Calculated properties

1. Mo_6 cluster on clean Si-Co-Si-trilayer-terminated CoSi2(111), putative global minimum, unreacted with the surface: r²SCAN+rVV10 (remark: this method missed its lab check; a much lower form may have been missed; a larger cell may hold a lower, longer shape; rests on an intact structure that is metastable against reacting with the surface; the flat form isn't level) dissociation energy into adsorbed 3-atom and 3-atom clusters 2.27 eV
2. 4H-SiC(0001), with one H on each top Si atom, reaction Si-H* + Ru(EtCp)2 → Si-Ru(EtCp)* + EtCpH (Ru(EtCp)2 = bis(ethylcyclopentadienyl)ruthenium), 0.98 nm² cell: r²SCAN+rVV10 (remark: on the hexagonally stacked one of this polytype's two terraces) final-state (FS) bond length of the new Ru–Si bond 2.43 Å
3. amorphous In-Ga-Zn oxide (In:Ga:Zn = 2:1:1), Zn atom (bonded to 4 O; 2.56 Å from the defect) at interstitial H (charge +1; as a hydroxyl; nearest metals Zn at 2.6 Å, In at 2.6 Å, In at 2.6 Å, Zn at 3.0 Å and Ga at 3.0 Å): r2SCAN (remark: such values missed their lab check; a learned potential made the glass; the sign means little, as η is near 1) ⁶⁷Zn quadrupole coupling constant (C_Q) 30.2 MHz, quadrupolar asymmetry 0.92
4. loss of one I atom from adsorbed MoO2I2 to the Mo(321) surface, leaving MoO2I* and I*: rev-vdW-DF2 (remark: this method missed its lab check; it probably has a faster way to split) reaction barrier measured from the adsorbed reactant 0.19 eV, TS energy vs. gas-phase reactant -6.87 eV
5. V_O–N complex near the a-SiO2/a-InGaZnO4 interface, model 2, 0.5 Å deep in a-InGaZnO4, measured from interface 2: HSE06 (remark: one site in one model; shallow levels aren't counted; includes a wider rearrangement of the stack) stable charge state at the VBM of amorphous InGaZnO4 3 e, most stable charge state when EF lies at the CBM of a-InGaZnO4 -1 e
6. OSG (SiCOH) with two methyl groups per three Si atoms (modeled as Si27C18O45H54), reaction Si-CH3 + CH3OH → Si-OCH3 + CH4 of one molecule with one Si-CH3 bond, at one 1.84 Å bond picked for a low transition state and for a low product, with the attacked Si bonded to 3 O and 1 C, and the leaving C to 3 H and 1 Si at angles of 109°, 112° and 112° to the bond, in the product: r²SCAN+rVV10 (remark: the glass is a bond-switching model) r(Si_attacked–O_molecule) 1.62 Å
7. amorphous HfO2 with 6.7 OH/nm², reaction O-H* + Hf(NEtMe)4 → O-Hf(NEtMe)3* + HNEtMe (Hf(NEtMe)4 = tetrakis(ethylmethylamido)hafnium) at a full inhibitor layer of butylphosphonic acid (bound by BuPO3H2 + OH* → PC4H10O3* + H2O; 3.3 per nm²), A = 1.19 nm², P = 10 Pa: transition-state theory on rev-vdW-DF2//r²SCAN+rVV10 (remark: not checked against measurements; a structure isn't fully relaxed; from a constrained structure, not a true saddle; one patch of a glass that a learned potential made; other bonds change too; with estimated vibrations) common logarithm of the forward reaction rate coefficient (per second, from the adsorbed state) at 250 °C -34.9
8. non-crystalline InGaZnO4 formed by cooling at 270 kelvin per picosecond, O atom (bonded to 1 In, 1 Ga and 2 Zn; 3.23 Å from the defect) at an O vacancy (charge +2; the missing O was bonded to 2 In and 2 Zn; nearest metals Zn at 1.6 Å, Zn at 1.9 Å, In at 2.5 Å, In at 2.6 Å and Ga at 3.0 Å): LAK on r²SCAN geometries (remark: such values missed their lab check; a learned potential made the glass; includes a lasting rearrangement of the glass) ¹⁷O NMR quadrupolar coupling parameter C_Q -1.28 MHz
9. [CoCl4]2- (solvent: water), tetrahedral, quartet: ωB97M-V/SMD//B3LYP-D4 with 12 explicit outer waters net IAO charge on the outer-sphere waters -0.40 e
10. reaction Ti(OH)3-OTi(OH)3 + HO2⁻ (aq, Ti-O cleavage, anion O-O bond kept, TiO2 cluster model), 1 M etchant, 3 extra explicit solvent waters, competing path to the lowest found, bond from metal to incoming group forms first: ωB97M-V/SMD//B3LYP-D4 (remark: this method missed its lab check; the metal has fewer neighbors than in many solids, so may react far more easily than its film; the metal may hold too few waters; ωB97M-V's barriers on metals are below measured ones; forms with a further bridge, which can be much lower, were left out) maximum Gibbs energy rise from the reactants or any minimum to a later transition state at 25 °C 51.5 kJ/mol
11. gaseous Hf(N(CH3)2)3Cp: PBE0-D3(BJ) electric dipole moment 0.21 D, highest occupied molecular orbital (HOMO) level -5.55 eV, computed HOMO-LUMO gap 5.28 eV, ZPVE 862.3 kJ/mol, molar entropy in the standard state at 298 K 610 J/(mol K)
12. gas-phase dissociative electron attachment e⁻ + Ta(NtBu)F2 → TaF2 + NtBu⁻: PBE0-D3(BJ)//ωB97X-D3(BJ) (remark: not checked against measurements; a ground state's spin is unsure) thermochemical threshold Eth(0 K) 5.62 eV
13. the gas-phase dissociative electron attachment e⁻ + ReF5 → ReF4⁻ + F: B2GP-PLYP-D3(BJ)//ωB97X-D3(BJ) (remark: not checked against measurements; a ground state's spin is unsure) thermochemical threshold Eth(0 K) 0.98 eV
14. Ru [P63/mmc], niobium on a ruthenium site at an I1-type (0001) stacking fault: PBEsol on r²SCAN geometries (remark: not checked against measurements) E_seg at the site nearest the fault plane, negative for binding -0.169 eV
15. AlBr3(a) → AlBr2(a) + Br(a) on the Al-terminated (110) face of Al3Ta: harmonic transition-state theory on rev-vdW-DF2 (remark: this method missed its lab check on barriers) log10 of the forward rate coefficient in s⁻¹ at 200 °C 8.4, log10 of the forward rate coefficient in s⁻¹ at 300 °C 9.2, log10 of the forward rate coefficient in s⁻¹ at 400 °C 9.7, log10(k_rev/s⁻¹) at 300 °C, per site at unit coverages 11.5, log10 of the reactive sticking coefficient at 300 °C 0.0
16. hydrolytic Si–N scission mediated by aqueous H3PO4 in a SiF3-NHSiH3 cluster representing silicon nitride, explicit solvation by 3 further H2O, 1 mol dm⁻³ etchant, by an associative mechanism: ωB97M-V/C-PCM//B3LYP-D4 (remark: this method missed its lab check) free energy of the adduct INT4 relative to the isolated reactants at 25 °C -31.7 kJ/mol, ΔG(TS5, Si-O breaking) at 25 °C relative to separated reactants 9.3 kJ/mol, G(fifth intermediate, adduct) − G(separated reactants) at 25 °C 0.7 kJ/mol, relative free energy of the product complex (PC) at 25 °C, with the sum of the isolated reactants set to zero -12.4 kJ/mol
17. LaPdSn [Pnma], relaxed using the r2SCAN functional, b the shortest axis and c the longest: LAK + Boltzmann transport with a constant mean free path (remark: not checked against measurements) transverse orbital magnetoresistance ratio averaged over three axes for field times mean free path of 100 T nm 3.0 %, transverse orbital magnetoresistance ratio averaged over three axes for field times mean free path of 1000 T nm 60 %, longitudinal orbital MR ratio [ρ(B) − ρ(0)]/ρ(0) at Bℓ = 100 T nm, three-axis mean 1.4 %, longitudinal orbital MR ratio [ρ(B) − ρ(0)]/ρ(0) at Bℓ = 1000 T nm, three-axis mean 24 %
18. the aqueous oxidation of the Ge-Ge bond of Ge(GeH3)(SiH3)(OH)-GeH3 (a cluster model of SiGe) by H2O2, 3 further explicit waters, etchant at 1 mol/L, multistep oxidation: PBE0-D3(BJ)/SMD//B3LYP-D4 (remark: this method missed its lab check; ωB97M-V's barriers for Ge and SiGe are far above those from measured etch rates) maximum Gibbs energy rise from the reactants or any minimum to a later transition state at 25 °C 134.5 kJ/mol, log10 of the Eyring rate constant per bond (s⁻¹) at 25 °C and 1 M etchant -10.8
19. (0001) face of beta-Si3N4 carrying 6.0 NH2 sites and 6.0 NH sites per nm², gain peak (mostly the scissor of NH2 bonded to Si) in the infrared difference spectrum (after less before, reacting groups only, field normal to the surface, 20 cm-1 line width) of the step N-HfCl3* + NH3 → N-HfCl2(NH2)* + HCl (earlier: HfCl4 binds at N-H and loses Cl as HCl), simulation cell of 1.5 nm²: r²SCAN+rVV10 (remark: not checked against measurements; the product may have lower forms) IR band strength gained per cell, quoted for a single line with the same peak height 23 km/mol
20. free-standing (011) slab of polar orthorhombic (Pca21) Hf0.5Zr0.5O2 with 8 cation layers, polarization along the c axis, alternating Hf/Zr layers, coverage of 1 HCl per 37 Å² on each surface: one-shot HSE06 on r²SCAN+rVV10 orbitals and geometries (remark: not checked against measurements; it may have no barrier to the lower form; sensitive to the arrangement of H; only metastable; the k-mesh can miss a band edge) ionization potential E_vac − E_VBM at the positively polarized surface 6.32 eV, ionisation potential at the negatively polarised face 8.92 eV, χ (P⁺ surface) 2.25 eV, P− surface electron affinity 4.86 eV, computed bandgap (counting any surface states) 4.07 eV
21. non-crystalline In–Ga–Zn oxide with [In]:[Ga]:[Zn] = 1:4:1, In atom (neighbours O at 2.01, 2.11, 2.22, 2.34 and 2.37 Å; nearest metal Ga at 2.94 Å; 2.32 Å from the defect) at an O vacancy (charge +1; the missing O was bonded to 3 In and 1 Ga; nearest metals Ga at 1.9 Å, In at 2.3 Å, In at 2.6 Å, In at 2.6 Å and Ga at 3.2 Å): LAK on r²SCAN geometries (remark: a learned potential made the glass; this form is never the stable one in HSE06) Ns↑ − Ns↓ in the atom's PAW sphere 0.022 electrons, p-electron spin moment of the atom within its PAW sphere 0.012 electrons, local d spin magnetization in the PAW sphere 0.005 electrons
22. gaseous SeOF3⁻, singlet, anion of: trifluorooxoselenium: ωB97X-D3(BJ) Se–O distance 1.595 Å, shortest center-to-ligand Se-F distance 1.767 Å, longest Se–F distance from the central atom to a ligand 1.901 Å, smallest F–Se–F bond angle 85 deg, ∠(F–Se–F)_max 167 deg, minimum bond angle θ(F–Se–O) 96 deg
23. SiI4 adsorbed on Si-terminated ZrSi2(021) (axes c < a < b): rev-vdW-DF2 (remark: this method missed its lab check; some starts fell apart, so it may be short-lived) ΔE_ads (negative for stable adsorption) -1.67 eV, ΔEf (vs. HI(g), SiH4(g), H2(g)) -4.33 eV
24. CC(O)CC(CF2)O(ads) on Al-terminated CuAl2(001), θ phase: optB88-vdW//rev-vdW-DF2 (remark: the same calculation in rev-vdW-DF2 missed its lab check; the surface itself rearranges) E_f (vs. CH4(g), H2O(g), HF(g), H2(g)) 6.99 eV
25. diamond cubic Si [Fd-3m], In–vacancy pair, charge 0, spin 1/2, about C2h symmetry, nucleus: Si with 4 Si at 2.36 to 2.38 Å, 3.93 Å from the atom with the most spin, mean of 2 alike: PBEsol on HSE06 geometries (remark: sensitive to the k-mesh; the isotropic part lacks core polarization) ²⁹Si isotropic hf coupling (Axx + Ayy + Azz)/3 -9.88 MHz, anisotropic ²⁹Si hyperfine constant b (A∥ = a + 2b) -1.53 MHz
26. aqueous cleavage of the Si-O bond of Si(OH)-O at a bridgehead of the cage Si(OSiH2O)3SiH (a cluster model of SiO2) by HF, explicit solvation by 3 further H2O, 1 mol dm⁻³ etchant, by an associative mechanism: r²SCAN-D4/SMD//B3LYP-D4 (remark: this method missed its lab check; the change with temperature is unreliable) log10 of the Eyring rate constant per bond (s⁻¹) at 80 °C and 1 M etchant 3.2
27. nitrogen on the oxygen site with added hydrogen near the interface of a-HfO2 on a-InGaZn4O7, 0.5 Å deep in a-InGaZn4O7, measured from interface 1: HSE06 (remark: one site in one model; its depth differs with its charge; the passivant doesn't stay bonded at the defect; not checked against measurements) binding energy of H relative to a free H atom (positive if bound), charge state +2 before and after binding 4.24 eV
28. gaseous Nb(NH2)5, name: pentaamidoniobium: ωB97M-V//ωB97X-D3(BJ) weight of N-centered 2p orbitals in the vertical-ionization hole orbital 96 %, root-mean-square radius of the orbital emptied on vertical ionisation 2.3 Å
29. gas-phase reaction BiH2(NiPr2) → BiH2(NHiPr) + propene: CCSD(T)//PBE0-D3(BJ) (remark: not checked against measurements) ΔrH(298 K) 61.3 kJ/mol
30. freestanding monolayer h-BN with adsorbed ZrCl4, molecular adsorption, coverage 0.74 nm⁻²: r²SCAN+rVV10 (remark: not checked against measurements) binding energy to the surface (negative if bound) -0.41 eV
31. reaction Sc(cyclo[C(CH2)CHCHCHCH])(MeCp)* → Sc(MeCp)* + cyclo[C(CH2)CHCHCHCH]* on Al/Sc-terminated Al3Sc(111): harmonic transition-state theory on rev-vdW-DF2 (remark: this method missed its lab check on barriers; DFT didn't follow the whole path) log10 of the forward rate coefficient in s⁻¹ at 200 °C 5.9, log10 of the forward rate coefficient in s⁻¹ at 300 °C 7.1, log10 of the forward rate coefficient in s⁻¹ at 400 °C 8.0, log10(k_rev/s⁻¹) at 300 °C, per site at unit coverages 5.8
32. C2H4 on tetragonal MoSi2(112) with Si termination: optB88-vdW//rev-vdW-DF2 (remark: the same calculation in rev-vdW-DF2 missed its lab check on binding energies) Gibbs free energy change on adsorption (harmonic) at 200 °C and 10 Pa -0.02 eV, Gibbs free energy change on adsorption (harmonic) at 300 °C and 10 Pa 0.24 eV, Gibbs free energy change on adsorption (harmonic) at 400 °C and 10 Pa 0.50 eV